Compound	Space group	Theory	Total magnetic moment per atom [Bohr magnetons per atom]
trigonal Co6H	P-3m1, No. 164	r²SCAN	0.00